Crystal; Symmetry; Case; measured; Method; Remark; Result
Ca7Sb3N2; No. 139; -; -; r2SCAN; -; E_f -1.2 eV atom⁻¹
Mg2Pd3Au; P4/mmm; -; -; r2SCAN; -; E_f -0.6 eV atom⁻¹
K5Na3Nb5W3O24; P1; (010) surface; -; r2SCAN; -; surface energy γ 0.9 J/m²
Ti2CdC MAX phase; -; -; -; r2SCAN; -; "principal plasma energy ratio ħω_p,mid/ħω_p,max 1; solar-weighted absorptance of a planar surface 48 %; visible light transmittance of a film 200 nm thick 0.00 %; localized surface plasmon resonance quality factor −ε_1/ε_2 at 555 nm 0.00; power reflection coefficient at 555 nm 40 %; absolute reflectance anisotropy between polarizations at 555 nm 4 points"
ErIG (Er3Fe5O12); -; -; -; r2SCAN with the gap of HSE06, with independent particles; -; "film k at 193 nm 0.76; Re(ñ) of the film at 193 nm 2.11"
Ti2VMo2; No. 166; -; -; r2SCAN+rVV10; -; volume per atom 15 Å³ per atom
CdGeO3 ilmenite; R-3; -; -; HSE06; -; net magnetization 0.0 Bohr magnetons per atom
CaIn2O4; No. 227; -; CaIn2O4 (Pnma): band gap 3.2 eV (powder, approximate, RuO2-loaded photocatalyst); HSE06; -; "computed minimum vertical gap between the valence and conduction bands 3.58 eV; computed E_g^SOC 3.58 eV; theoretical density 5.57 g/cm³; decomposition energy (negative if stable) -21 meV per atom"
HfSe5; No. 63; -; -; r2SCAN; -; "visible light transmittance of a film 10 nm thick 43 %; localized surface plasmon resonance quality factor −ε_1/ε_2 at 633 nm 0.22; power reflection coefficient at 633 nm 51 %; absolute reflectance anisotropy between polarizations at 633 nm 42 points"
CaIr2GaSi; No. 107; -; -; r2SCAN; -; E_f -0.9 eV atom⁻¹
ScZrNi2Sn2; R3m; -; -; r2SCAN; -; bulk modulus B 116 GPa
MgSbF5; No. 15; -; -; HSE06; -; computed minimum vertical gap between the valence and conduction bands 5.91 eV
VSiO3; C2/c; -; -; Boltzmann equation in r2SCAN+U; without scattering by spins; "lattice thermal conductivity anisotropy κ_max/κ_min at room temperature (r2SCAN+U, BTE) 1.54; smallest principal value of the lattice thermal conductivity tensor at room temperature from the Boltzmann transport equation with r²SCAN+U 16.81 W/m·K; average lattice thermal conductivity at room temperature from the Boltzmann transport equation with r2SCAN+U 20.01 W/m·K; average lattice thermal conductivity at room temperature for a grain size of 20 nm (r2SCAN+U) 5.93 W/m·K"
MnSi2O6; No. 136; -; -; r2SCAN+U; -; bulk modulus B 288 GPa
In5P3Te3; Pmm2; -; -; Boltzmann equation in the hybrid HSE06; k-mesh untested; "max-to-min anisotropy ratio of the phonon thermal conductivity at room temperature from HSE06 BTE calculations 3.10; lowest principal lattice thermal conductivity κ_lat at room temperature with the HSE06 hybrid functional 2.23 W/m·K; average lattice thermal conductivity at room temperature from the Boltzmann transport equation (HSE06) 4.08 W/m·K"
Ca4MnSe5; I-4; -; -; HSE06; -; computed band-gap energy 3.4 eV
MgCd2Te3; No. 44; temperature: 300; -; HSE06; -; HSE06 κ_ph(300 K) along the crystallographic c axis from the Peierls–Boltzmann equation 5.53 W/m·K
RbGeIO6; No. 149; -; -; r2SCAN; -; "shear elastic modulus 31 GPa; elastic modulus 80 GPa"
Sc3AsS2; No. 164; -; -; r2SCAN; -; volume per atom 19 Å³ per atom
rocksalt BaPo; -; -; density 6.3 g/cm³ (halite type); r2SCAN; -; "theoretical density 6.16 g/cm³; decomposition energy (negative if stable) -281 meV per atom; cohesive energy 3.99 eV atom⁻¹"
Ca3Bi2O; No. 63; -; -; r2SCAN; -; E_f -1.7 eV atom⁻¹
Tl2Cu2ZrTe4; C222; -; -; phonons at Γ and the response to a field (r2SCAN+rVV10); -; "static dielectric constant used in AMSET 26.4; effective polar phonon frequency in energy units 7 meV"
Ag2CrO2; P-3m1; -; -; HSE06; -; volume per atom 13 Å³ per atom
PbS2; No. 166; -; -; AMSET (on r2SCAN's bands); -; "μ_n (photodiode) 125.6 cm²/(V s); mobility μ_p of holes in the photodiode material 16.8 cm²/(V s)"
Sc2TeS2; No. 71; -; -; r2SCAN+rVV10; -; bulk modulus B 57 GPa
CaBi2Ta2O9; Cmc21; -; -; r2SCAN; -; highest principal lattice thermal conductivity (LTC) at room temperature from an r2SCAN phonon BTE calculation 1.84 W/m·K
Ba2NdAlO5; P21; -; -; G0W0@r2SCAN; 4f levels left out; computed lowest direct QP bandgap (G0W0, before subtracting the exciton binding energy) 6.04 eV
ScMn2SiC; No. 63; -; -; r2SCAN; -; "shear elastic modulus 86 GPa; elastic modulus 218 GPa"
BiAl2Se4(100) surface; No. 126; -; -; r2SCAN+rVV10; -; ionisation energy 6.2 eV
CaPbZr2O6; No. 1; -; -; DD-r2SCANH with spin-orbit coupling; -; computed band-gap energy 4.8 eV
LaMg2Bi2; No. 164; -; -; r2SCAN; -; net magnetization 0.0 Bohr magnetons per atom
LaPt2Si2(103) surface; No. 129; -; -; r2SCAN; -; work function Φ 3.9 eV